Relaxed structures from a DFT study of the aqueous cleavage of the Si-O bond of Si(OH)F2-OSiH3 (a cluster model of SiO2) by acid hydrolysis with H3O⁺; 2 further explicit waters

They can include metastable forms and fragments. Learned potentials proposed many of the starting structures.

The reactants' complex (2 F, 11 H, 5 O and 2 Si atoms, charge +1, singlet), relaxed in B3LYP-D4 in a continuum of water:
20
pbc="F F F"
O -1.209 0.444 -0.028
Si -2.001 -0.899 0.362
F -3.29 -1.078 -0.564
F -2.596 -0.678 1.826
O -1.147 -2.239 0.306
Si 0.188 -3.211 0.177
O -0.063 2.416 1.519
O 1.939 2.259 0.075
O 0.963 0.493 -1.574
H -0.651 1.762 1.073
H 0.583 -3.643 1.535
H 1.279 -2.439 -0.461
H -0.181 -4.376 -0.655
H -0.523 3.271 1.465
H 1.083 2.401 0.719
H -0.443 0.428 -0.669
H 1.649 1.595 -0.636
H 2.145 3.101 -0.37
H 1.429 -0.361 -1.597
H 0.844 0.756 -2.502

The products' complex (2 F, 11 H, 5 O and 2 Si atoms, charge +1, singlet), relaxed in B3LYP-D4 in a continuum of water:
20
pbc="F F F"
O 1.441 -1.24 1.057
Si 1.558 -1.953 -0.363
F 3.017 -1.838 -1.004
F 1.333 -3.515 -0.137
O -1.512 0.309 -0.653
Si -2.979 -0.314 -0.137
O -0.296 2.342 0.188
O 0.469 -1.369 -1.414
O 1.78 1.405 1.378
H 1.58 -0.263 1.183
H -3.724 0.841 0.404
H -2.757 -1.339 0.909
H -3.696 -0.917 -1.285
H -0.817 1.514 -0.175
H -0.033 2.899 -0.568
H 0.556 2.011 0.656
H -0.819 -0.313 -0.991
H 0.458 -1.626 -2.351
H 2.62 1.704 0.988
H 1.821 1.662 2.315

An intermediate (2 F, 11 H, 5 O and 2 Si atoms, charge +1, singlet), relaxed in B3LYP-D4 in a continuum of water:
20
pbc="F F F"
O -1.747 -0.485 0.012
Si -1.072 0.84 0.777
F -1.558 1.147 2.291
F -2.169 1.918 0.126
O 0.261 1.55 0.166
Si 0.66 2.783 -0.864
O -0.433 -2.418 -0.995
O 1.832 -1.639 -0.065
O 0.145 -0.388 1.613
H -2.525 -0.285 -0.536
H 0.253 4.085 -0.283
H -0.002 2.589 -2.175
H 2.13 2.744 -1.03
H 0.525 -2.219 -0.691
H -0.703 -3.275 -0.617
H -1.019 -1.675 -0.577
H 2.452 -2.292 0.302
H 2.353 -1.081 -0.668
H -0.23 -1.088 2.175
H 0.845 -0.811 1.042

An intermediate (2 F, 11 H, 5 O and 2 Si atoms, charge +1, singlet), relaxed in B3LYP-D4 in a continuum of water:
20
pbc="F F F"
O -0.508 -1.187 -2.231
Si 0.759 -0.759 -1.284
F 1.66 -1.85 -0.497
F 1.855 -0.62 -2.528
O -0.415 -0.764 0.108
Si -2.116 -0.928 0.042
O 0.496 -0.349 2.365
O 1.099 0.878 -0.847
O 0.356 2.184 1.082
H 1.366 -0.753 2.52
H -2.523 -0.733 1.449
H -2.469 -2.281 -0.423
H -2.67 0.131 -0.82
H 0.006 -0.637 1.092
H -0.354 -1.249 -3.186
H 0.65 0.616 2.316
H 0.736 1.473 0.007
H 1.771 1.364 -1.357
H 0.874 3.003 1.172
H -0.575 2.46 1.019

An intermediate (2 F, 11 H, 5 O and 2 Si atoms, charge +1, singlet), relaxed in B3LYP-D4 in a continuum of water:
20
pbc="F F F"
O -1.432 2.228 0.162
Si -0.133 1.617 -0.639
F -0.291 1.043 -2.147
F 0.456 3.089 -1.158
O -0.821 -0.055 -0.051
Si -2.024 -0.313 1.14
O 1.288 1.196 0.14
O 0.45 -2.214 -0.895
O 2.137 -1.115 0.718
H -1.51 3.193 0.202
H -1.63 0.385 2.376
H -1.999 -1.78 1.327
H -3.334 0.125 0.629
H 2.008 1.843 0.062
H 1.831 -0.14 0.52
H -0.403 -0.882 -0.444
H 0.686 -2.258 -1.837
H 0.044 -3.07 -0.675
H 3.082 -1.198 0.49
H 1.596 -1.695 0.081
